Simulation summary

| formula | space group | system | experiment | theory | result |
|---|---|---|---|---|---|
| Zn₃HgMg₂Te₆ | P3m1 | - | - | PET-OMat-S (machine-learned potential) | lowest optical phonon at the zone centre (negative if imaginary) 19.36 cm⁻¹; mean lattice thermal conductivity at 300 K 2.279 W/(m K); lattice thermal conductivity across the c axis at 300 K 2.684 W/(m K); lattice thermal conductivity along the c axis at 300 K 1.467 W/(m K); mean lattice thermal conductivity at 300 K with a single isotope of each element 2.327 W/(m K) |
| Al₂BAs₃ | I4̄m2 | under biaxial strain of -1.5% in the (001) plane | - | DFT (r2SCAN) | lowest optical phonon at the zone centre (negative if imaginary) 92.20 cm⁻¹; mean lattice thermal conductivity at 300 K 52.11 W/(m K); lattice thermal conductivity across the c axis at 300 K 58.62 W/(m K); mean lattice thermal conductivity at 300 K with a single isotope of each element 52.55 W/(m K) |
| Li₃N | Pm3̄m | - | - | DFT (r2SCAN) | lowest optical phonon at the zone centre (negative if imaginary) 265.3 cm⁻¹ |
| Cu2CdGeS2Se2 | Fmm2 | -3.6% biaxial strain in the (001) plane, other dimensions held | - | PET-OMAD-S (machine-learned potential) | lowest optical phonon at the zone centre (negative if imaginary) 31.34 cm⁻¹ |
| GaVHf | P4/nmm | - | - | DFT (PBEsol) | lowest optical phonon at the zone centre (negative if imaginary) 93.71 cm⁻¹ |
| Ni₂ReTi₃ | P4/mmm | +3% uniaxial strain parallel to [100] | - | hybrid DFT (HSE06) | lowest optical phonon at the zone centre (negative if imaginary) 95.58 cm⁻¹ |
| NbAl2 | Cmmm | - | - | DFT (r2SCAN) | lowest optical phonon at the zone centre (negative if imaginary) 180.6 cm⁻¹ |
| wurtzite-derived BeSiN₂ | - | pressure: 5 GPa | - | DFT (r2SCAN) | lowest optical phonon at the zone centre (negative if imaginary) 304.2 cm⁻¹; mean electronic relative permittivity 4.258; long-wavelength refractive index (mean over directions) 2.063 |
| Ga₂BP₃ | Cmc2₁ | +1.5% [010] uniaxial strain, lateral dimensions fixed | - | DFT (PBEsol) | lowest optical phonon at the zone centre (negative if imaginary) 94.39 cm⁻¹ |
| YInNa₂I₆ | R3 | lattice fixed to that of Na₂InBiI₆ | - | DFT (r2SCAN) | lowest optical phonon at the zone centre (negative if imaginary) 31.21 cm⁻¹ |
| Na₂CO₃ | P6₃/mcm | - | Na2CO3 (C2/m): thermal conductivity = 1.254 W/(m K) (solid) | DFT (PBEsol) | lowest optical phonon at the zone centre (negative if imaginary) 137.6 cm⁻¹; mean lattice thermal conductivity at 300 K 3.385 W/(m K); lattice thermal conductivity across the c axis at 300 K 2.883 W/(m K); lattice thermal conductivity along the c axis at 300 K 4.389 W/(m K); mean lattice thermal conductivity at 300 K with a single isotope of each element 3.412 W/(m K) |
| ordered NbSe₀.₇₅S₀.₂₅ | P6̄m2 | pressure: 10 GPa | - | DFT (PBEsol) | lowest optical phonon at the zone centre (negative if imaginary) 92.09 cm⁻¹ |